## the gas-phase reaction Al(CH3CH(CH2)CH3)Cl2 → Al(CH3)Cl2 + CH3CHCH2
CCSD(T)//PBE0-D3(BJ) results
remark: not checked against measurements
molar enthalpy of reaction at 298 K: 77.6 kJ/mol

## gas-phase ligand-exchange reaction Si(CH3)4 + AlH3 → SiH(CH3)3 + AlH2(CH3)
r2SCAN-D4//ωB97X-D3(BJ) results
remark: not checked against measurements
enthalpy change from reactants to products at 298 K: 0.0 kJ/mol

## gas-phase reaction AlCl2(NHiPr) → AlCl2(NH2) + propene
PBE0-D3(BJ) results
remark: not checked against measurements
reaction enthalpy change, ΔH_rxn (298 K): 75.3 kJ/mol
reaction entropy at 298 K and 1 bar: 177 J/(mol K)

## gas-phase reaction Al(N(CH3)2)2(Me-amd) → Al(N(CH3)2)2 + Me-amd, Me-amd: N,N'-dimethylacetamidinate
r2SCAN+rVV10//PBE0-D3(BJ) results
remark: not checked against measurements
molar enthalpy of reaction at 298 K: 461.3 kJ/mol

## the gas-phase insertion Si(CH3)4 + SiH2 → CH3SiH2Si(CH3)2CH3
r2SCAN-D4//ωB97X-D3(BJ) results
enthalpy change from reactants to products at 298 K: -237.5 kJ/mol

## the gas-phase ligand exchange TiCl4 + Al(C2H5)3 → Ti(C2H5)Cl3 + Al(C2H5)2Cl
PBE0-D3(BJ)//ωB97X-D3(BJ) results
remark: not checked against measurements
enthalpy change from reactants to products at 298 K: -32.4 kJ/mol

## the gas-phase reaction SiMe3(OEt) + H2O → SiMe3(OH) + EtOH
ωB97M(2)//PBE0-D3(BJ) results
remark: not checked against measurements
reaction enthalpy change, ΔH_rxn (298 K): 5.9 kJ/mol

## gas-phase abstraction Ru(C2H5)Cp(CO)2 + OH → Ru(C2H4)Cp(CO)2 + H2O
PBE0-D3(BJ)//ωB97X-D3(BJ) results
remark: the same calculation in ωB97M-V missed its lab check on transition metals' reaction enthalpies
enthalpy change from reactants to products at 298 K: -110.5 kJ/mol

## gas-phase reaction Hf(NEtMe)4 + H2O → Hf(NEtMe)3(OH) + HNEtMe
ωB97M-V//PBE0-D3(BJ) results
remark: not checked against measurements
reaction enthalpy change, ΔH_rxn (298 K): -66.2 kJ/mol
Gibbs free energy of reaction at 298 K and 1 bar: -78 kJ/mol
Gibbs free energy of reaction at 500 K and 1 bar: -89 kJ/mol
Gibbs free energy of reaction at 700 K and 1 bar: -100 kJ/mol

## the gas-phase silylation WOCl4 + SiH2Cl2 → WO(SiHCl2)Cl3 + HCl
PBE0-D3(BJ)//ωB97X-D3(BJ) results
remark: not checked against measurements
enthalpy change from reactants to products at 298 K: 57.3 kJ/mol

## the gas-phase reaction BHF2 → BF2 + H
CCSD(T)//PBE0-D3(BJ) results
remark: not checked against measurements
molar enthalpy of reaction at 298 K: 455.2 kJ/mol

## gas-phase reaction cyclo[CH2CH2CH2CH2CH2CH2CHCH] → cyclo[CH2CH2CH2CH2CHCHCHCH] + H2
CCSD(T)//PBE0-D3(BJ) results
remark: not checked against measurements
molar enthalpy of reaction at 298 K: 88.7 kJ/mol